DFT results

Mg2GeSiO6 in R3, neutral Mg-on-Ge antisite, 40-atom cell by HSEsol → calculated widest gap near the Fermi level 5.350 eV, calculated gap between filled and empty levels 0.227 eV, net spin moment of the cell 2 μB, largest spin moment on one atom 0.216 μB
NaLiNb2O6 in R3 by GGA-PBEsol → volume 11.3 Å³ per atom